Simulation summary

Q: What does PET-MAD-S 1.6+D3(BJ) (machine-learned potential) give for Ca substituting for Rb (CaRb) in RbLaMo<sub>2</sub>O<sub>8</sub> [P4/nnc] (substituted fraction x = 1/4)?
A: The substitution energy is -2.06 eV.

Task: estimate the r²SCAN result for Ge substituting for Pt (GePt) (site 1 of 2) in D0c Pt<sub>3</sub>Al (substituted fraction x = 1/24).
Answer: substitution energy 0.16 eV

Task: estimate the PET-OMAD-S (machine-learned potential) result for Mg substituting for Bi (MgBi) in LaCu<sub>2</sub>BiO<sub>2</sub>Te<sub>2</sub> [P4mm] (substituted fraction x = 1/4).
Answer: substitution energy -2.33 eV

Task: estimate the r²SCAN+SOC result for Na substituting for Ca in CaCd2 [P63/mmc] (1 in 12) (remark: doubtful: it includes the strain energy of another functional's geometry).
Answer: substitution energy 0.67 eV

Task: estimate the r²SCAN+rVV10 result for Mo substituting for Ge (MoGe) (6-fold site) in Ge<sub>3</sub>N<sub>4</sub> (germanium nitride) [I4<sub>1</sub>/amd] (substituted fraction x = 1/12).
Answer: substitution energy 0.94 eV

Q: What does r²SCAN+D3(BJ)+SOC give for Se substituting for Br (SeBr) in ZrIBr<sub>2</sub> [Cmcm] (substituted fraction x = 1/16) (remark: doubtful: it includes the strain energy of another functional's geometry)?
A: The substitution energy is 0.24 eV.

Task: estimate the BEEF-vdW result for Au substituting for Sn (AuSn) (site 1 of 7) in CdSn<sub>7</sub>O<sub>8</sub> [P4mm] (substituted fraction x = 1/14) (remark: doubtful: it includes the strain energy of another functional's geometry).
Answer: substitution energy 1.69 eV

Task: estimate the SevenNet-0 (machine-learned potential) result for O substituting for N (ON) (site 1 of 2) in Y<sub>5</sub>TiN<sub>6</sub> [C2/m] (substituted fraction x = 1/18).
Answer: substitution energy -3.01 eV

Task: estimate the r²SCAN+D3(BJ) result for Ge substituting for Sb (next to 3 S and 3 Te) in Sb2S2Te [R3m] (1 in 14) (remark: doubtful: the cells may differ in a second way, such as a distortion that only some of them made, so their differences needn't come from the stated change).
Answer: substitution energy 0.20 eV

Q: What does LDA give for Sb substituting for Si (SbSi) in A15 trimolybdenum silicide [Pm-3n] (substituted fraction x = 1/8) (remark: doubtful: it includes the strain energy of another functional's geometry)?
A: The substitution energy is 1.92 eV.

Q: What does HSE give for Mn substituting for vanadium (Mn<sub>V</sub>) in Ti<sub>2</sub>VFe [P4/mmm] (substituted fraction x = 1/8)?
A: The substitution energy is 0.50 eV.

Q: What does MACE-MPA-0 (machine-learned potential) give for Pb substituting for Mo (PbMo) in Nb<sub>2</sub>MoRu [Fm-3m] (substituted fraction x = 1/8)?
A: The substitution energy is 2.33 eV.

Q: What does GGA-PBEsol give for Bi substituting for Mg (BiMg) in Mg<sub>2</sub>Pb<sub>3</sub>S<sub>5</sub> [C2/m] (substituted fraction x = 1/6)?
A: The substitution energy is 2.54 eV.

Q: What does LDA give for Se substituting for Te (SeTe) in Mo<sub>2</sub>S<sub>3</sub>Te [P-3m1] (substituted fraction x = 1/6) (remark: doubtful: it includes the strain energy of another functional's geometry)?
A: The substitution energy is -1.04 eV.

Task: estimate the optPBE-vdW result for Li substituting for Ta (6-fold site) in TaN [P-62m] (1 in 18) (remark: doubtful: it includes the strain energy of another functional's geometry).
Answer: substitution energy 1.20 eV

Task: estimate the GGA-PBEsol result for Hg substituting for Ga (HgGa) in Cr<sub>3</sub>GaN [R-3m] (substituted fraction x = 1/7).
Answer: substitution energy 1.28 eV